Bi$_2$GeTeSe$_3$ (space group R3m); r2SCAN+rVV10; lowest optical phonon frequency: 24 1/cm; frequency of the highest optical mode at the Γ point (LO–TO splitting included): 181 1/cm
Sr(ClO$_2$)$_2$ (space group Ccce); r2SCAN+rVV10; lowest optical phonon frequency: 94 1/cm; frequency of the highest optical mode at the Γ point (LO–TO splitting included): 889 1/cm; total width Δω of the hyperbolic spectral ranges: 164 1/cm; ω$_{min}$ of the polar optical modes: 126 1/cm
HgSbAsS$_4$ (space group P1); r2SCAN+rVV10; lowest optical phonon frequency: 51 1/cm; frequency of the highest optical mode at the Γ point (LO–TO splitting included): 382 1/cm; total width Δω of the hyperbolic spectral ranges: 171 1/cm
PbBr$_2$ (space group P$\bar{6}$2m); r2SCAN+rVV10; lowest optical phonon frequency: -35 1/cm; phonon ω$_{max}$: 159 1/cm
cinnabar-type HgO; r2SCAN+rVV10; lowest optical phonon frequency: 41 1/cm; frequency of the highest optical mode at the Γ point (LO–TO splitting included): 641 1/cm; total width Δω of the hyperbolic spectral ranges: 157 1/cm
ZrV$_2$O$_6$F$_2$ (space group P$\bar{3}$m1); r2SCAN+rVV10; lowest optical phonon frequency: -29 1/cm; frequency of the highest optical mode at the Γ point (LO–TO splitting included): 1041 1/cm
Mg$_3$B$_2$C$_4$N$_4$ (space group C2/m); r2SCAN+rVV10; lowest optical phonon frequency: 83 1/cm; frequency of the highest optical mode at the Γ point (LO–TO splitting included): 2021 1/cm; total width Δω of the hyperbolic spectral ranges: 426 1/cm; ω$_{min}$ of the polar optical modes: 83 1/cm
KZnScSe$_3$ (space group P2$_1$/m); r2SCAN+rVV10; lowest optical phonon frequency: 47 1/cm; frequency of the highest optical mode at the Γ point (LO–TO splitting included): 296 1/cm; total width Δω of the hyperbolic spectral ranges: 142 1/cm; ω$_{min}$ of the polar optical modes: 47 1/cm
molybdomenite (PbSeO$_3$); r2SCAN+rVV10; lowest optical phonon frequency: 55 1/cm; frequency of the highest optical mode at the Γ point (LO–TO splitting included): 810 1/cm; total width Δω of the hyperbolic spectral ranges: 405 1/cm; ω$_{min}$ of the polar optical modes: 64 1/cm
AcOBr (space group P4/nmm); r2SCAN+rVV10; lowest optical phonon frequency: 91 1/cm; frequency of the highest optical mode at the Γ point (LO–TO splitting included): 505 1/cm; total width Δω of the hyperbolic spectral ranges: 244 1/cm; ω$_{min}$ of the polar optical modes: 91 1/cm
KVO3 (space group P4mm); r2SCAN+rVV10; lowest optical phonon frequency: -284 1/cm; frequency of the highest optical mode at the Γ point (LO–TO splitting included): 1002 1/cm
Rb$_2$TiSe$_3$ (space group Cmcm); r2SCAN+rVV10; lowest optical phonon frequency: 37 1/cm; frequency of the highest optical mode at the Γ point (LO–TO splitting included): 374 1/cm; total width Δω of the hyperbolic spectral ranges: 162 1/cm
ZrTi$_2$S$_6$ (space group R$\bar{3}$); r2SCAN+rVV10; lowest optical phonon frequency: 73 1/cm; frequency of the highest optical mode at the Γ point (LO–TO splitting included): 381 1/cm
TiO(SO4) (space group Cmc21); r2SCAN+D4; lowest optical phonon frequency: 88 1/cm; frequency of the highest optical mode at the Γ point (LO–TO splitting included): 1285 1/cm; total width Δω of the hyperbolic spectral ranges: 909 1/cm; ω$_{min}$ of the polar optical modes: 132 1/cm
SrS$_3$O$_{10}$ (space group P1); r2SCAN+rVV10; lowest optical phonon frequency: 66 1/cm; frequency of the highest optical mode at the Γ point (LO–TO splitting included): 1450 1/cm; total width Δω of the hyperbolic spectral ranges: 490 1/cm; ω$_{min}$ of the polar optical modes: 66 1/cm
K$_2$UO$_4$ (space group I4/mmm); r2SCAN+rVV10; lowest optical phonon frequency: 104 1/cm; frequency of the highest optical mode at the Γ point (LO–TO splitting included): 786 1/cm; total width Δω of the hyperbolic spectral ranges: 359 1/cm; ω$_{min}$ of the polar optical modes: 104 1/cm